Computed values

Nb [Im-3m, No. 229], hop of a single Pt impurity into an adjacent Nb vacancy, 2.86 Å jump with fractional vector 0.5, 0.5, 0.5 by PBEsol + a wind-force scattering model (remark: the same calculation in r2SCAN missed its lab check; its sign is often wrong in transition metals) -> electron-wind coefficient K = Z*_wind ρ for current along the jump (negative for a push along the electron flow) 48 μΩ-cm
Al3Pd2 [P-3m1, No. 164], jump of one matrix palladium atom into an adjacent vacant palladium site, 4.22 Å jump with fractional vector 1, 1, 0 by PBEsol + a wind-force scattering model (remark: the same calculation in r2SCAN missed its lab check; its sign is often wrong in transition metals; the jump passes through an intermediate minimum) -> electron-wind coefficient K = Z*_wind ρ for current along the jump (negative for a push along the electron flow) -277 μΩ-cm
IrSi [Pnma, No. 62], jump of one matrix iridium atom into an adjacent vacant iridium site, 2.83 Å jump with fractional vector -0.5, 0, 0.09 by PBEsol + a wind-force scattering model (remark: the same calculation in r2SCAN missed its lab check; the crystal distorts easily, so it may depend on the cell; may depend on the cell's size; another atom leaves its site on the way; its sign is often wrong in transition metals) -> electron-wind coefficient K = Z*_wind ρ for current along the jump (negative for a push along the electron flow) -321 μΩ-cm
Ag [Fm-3m], jump of one solute Ru atom into a neighboring Ag vacancy, 2.9 Å jump with fractional vector 0, 0.5, 0.5 by r2SCAN + a wind-force scattering model (remark: this method missed its lab check; rough, as its electronic state may switch along the path; the functionals differ widely; not relaxed in its magnetic state) -> electron-wind coefficient K = Z*_wind ρ for current along the jump (negative for a push along the electron flow) -404 μΩ-cm
W [Im-3m], jump of one solute Re atom into a neighboring W vacancy, 2.74 Å jump with fractional vector 0.5, 0.5, 0.5 by PBEsol + a wind-force scattering model (remark: the same calculation in r2SCAN missed its lab check; the calculated sign isn't robust; its sign is often wrong in transition metals) -> electron-wind coefficient K = Z*_wind ρ for current along the jump (negative for a push along the electron flow) -1 μΩ-cm
RhSi [P213, No. 198], jump of one matrix rhodium atom into an adjacent vacant rhodium site, 2.89 Å jump with fractional vector -0.19, -0.31, 0.5 by PBEsol + a wind-force scattering model (remark: the same calculation in r2SCAN missed its lab check; may be far off, as the crystal has few carriers; its sign is often wrong in transition metals) -> electron-wind coefficient K = Z*_wind ρ for current along the jump (negative for a push along the electron flow) -178 μΩ-cm
IrAl3 [P63/mmc, No. 194], jump of one matrix aluminum atom into an adjacent vacant aluminum site, 2.8 Å jump with fractional vector 0.67, 0.33, -0.17, from the 2b Al site to the 4f Al site by r2SCAN + a wind-force scattering model (remark: this method missed its lab check; the lattice has imaginary phonons in one or more functionals; its sign is often wrong in transition metals; the jump passes through an intermediate minimum) -> electron-wind coefficient K = Z*_wind ρ for current along the jump (negative for a push along the electron flow) -80 μΩ-cm, electromigration wind coefficient K, ρ × Z*_wind, with j ∥ c (negative = force in the direction of electron flow) -465 μΩ-cm, electron-wind parameter K, effective wind charge number multiplied by resistivity, current in the basal plane perpendicular to c (negative sign: push along the electron flow) 30 μΩ-cm
Al [Fm-3m, No. 225], hop of a single V impurity into an adjacent Al vacancy, 2.83 Å jump with fractional vector 0, 0.5, 0.5 by r2SCAN + a wind-force scattering model (remark: this method missed its lab check; not relaxed in its magnetic state) -> electron-wind coefficient K = Z*_wind ρ for current along the jump (negative for a push along the electron flow) -817 μΩ-cm
Au [Fm-3m, No. 225], hop of a single Ru impurity into an adjacent Au vacancy, 2.92 Å jump with fractional vector 0, 0.5, 0.5 by r2SCAN + a wind-force scattering model (remark: this method missed its lab check; rough, as its electronic state may switch along the path; the functionals differ widely; not relaxed in its magnetic state; may depend on the cell's size) -> electron-wind coefficient K = Z*_wind ρ for current along the jump (negative for a push along the electron flow) -299 μΩ-cm
AlAu [P21/m, No. 11], jump of one matrix aluminum atom into an adjacent vacant aluminum site, 3.43 Å jump with fractional vector 0, -1, 0, from the 2e Al site whose nearest neighbor is Au at 2.59 Å to an equivalent one, cell with β = 92° by r2SCAN + a wind-force scattering model (remark: this method missed its lab check) -> electron-wind coefficient K = Z*_wind ρ for current along the jump (negative for a push along the electron flow) -62 μΩ-cm
AlMo3 [Pm-3n, No. 223], jump of one matrix aluminum atom into an adjacent vacant aluminum site, 4.28 Å jump with fractional vector 0.5, 0.5, 0.5 by LAK + a wind-force scattering model (remark: the same calculation in r2SCAN missed its lab check; the scattering model may not suit this case; its sign is often wrong in transition metals) -> electron-wind coefficient K = Z*_wind ρ for current along the jump (negative for a push along the electron flow) 159 μΩ-cm
Rh [Fm-3m, No. 225], hop of a single W impurity into an adjacent Rh vacancy, 2.69 Å jump with fractional vector 0, 0.5, 0.5 by RPBE + a wind-force scattering model (remark: the same calculation in r2SCAN missed its lab check; its sign is often wrong in transition metals) -> electron-wind coefficient K = Z*_wind ρ for current along the jump (negative for a push along the electron flow) 128 μΩ-cm